crystal & space group & system & functional & remark & result & lab value \\
\hline
C15 TaV2 & Fd-3m & -1.5% biaxial strain in the (001) plane & SevenNet-0 (machine-learned potential) & - & strain-induced change in total energy 4.911 meV/atom; mean biaxial stress (tension positive) -3.475 GPa & - \\
Cd2SSe & P3m1 & +1% uniaxial strain along [0001] & GGA-PBE & doubtful & mean electronic dielectric constant ε$_∞$ 7.227 & - \\
Al2TeSe & P4/mmm & on the lattice of In2TeSe & GGA-PBEsol & doubtful & density of states N(E) averaged over approximately E$_F$ ± 0.2 eV 0.527 states/eV per atom; ⟨v$_F$⟩ 6.935 10⁵ m/s & - \\
calcite calcium carbonate & - & - & r²SCAN+D3(BJ)-ATM & - & static dielectric constant κ 9 & static permittivity 8 (calcite) \\
orthorhombic SnGeO$_4$ & #65 & +1% biaxial strain parallel to (001) & GGA-PBEsol & - & atomic volume 11 Å3/atom & - \\
orthorhombic Zr$_3$N$_2$O$_3$ & #63 & -1.2% biaxial strain parallel to (001) & GGA-PBE & - & maximum first-shell O–neighbour separation r$_{max}$ 2.348 Å; out-of-plane strain normal to (001) 0.872 % & - \\
MoZrSe4 & P-6m2 & +2% biaxial strain in the (0001) plane & GFN1-xTB (tight binding) & doubtful: it relaxed to a cell whose proportions differ from the given one's by over 8% & computed bandgap 0.0 eV & - \\
hexagonal CuO (copper(II) oxide) & #186 & - & SevenNet-0 (machine-learned potential) & - & incompressibility 125 GPa & - \\
Ga8Se7S & P3m1 & - & optB86b-vdW & doubtful: it includes the strain energy of another functional's geometry & formation energy -0.6 eV atom⁻¹ & - \\
InSbSe2Te & - & sheet, on the lattice of BiSbSe2Te & HSE & doubtful & EA 4.9 eV & - \\
Cs2AgInCl6 double perovskite & Fm-3m & +4.5% biaxial strain in the (001) plane & GGA-PBEsol & - & ρ 3.937 g/cm3; average nearest-neighbor distance 2.745 Å; smallest first-neighbour distance of cesium 3.702 Å; maximum first-shell Cs–neighbour separation r$_{max}$ 3.837 Å; out-of-plane strain normal to (001) -3.232 % & - \\
triclinic Cd$_3$Br$_4$Cl$_2$ & #2 & -2.4% biaxial strain parallel to (100) & LDA & doubtful & hole effective mass (harmonic mean over directions) 1.110 m_e & - \\
SrSc2HfO6 & P4/mmm & - & GGA-PBEsol & - & computed minimum vertical band gap 1.722 eV & - \\
LuYTa2O8 & C2 & on the lattice of ScYTa2O8 & HSE03 & - & computed bandgap 5.4 eV & - \\
tetragonal Pd$_2$BaSb$_2$ & #123 & same cell size and shape as BaPd$_2$As$_2$ & r²SCAN & - & lowest optical phonon frequency at Γ (imaginary shown as negative) 65.25 cm⁻¹ & - \\
monoclinic Bi$_2$Sn$_2$Ni$_3$ & #12 & -2% biaxial strain parallel to (010) & GGA-PBEsol & - & cell parameter a 12.15 Å; lattice parameter b 4.169 Å; unit cell dimension c 5.343 Å; ρ 10.64 g/cm3; average nearest-neighbor distance 2.617 Å; smallest first-neighbour distance of bismuth 2.559 Å & - \\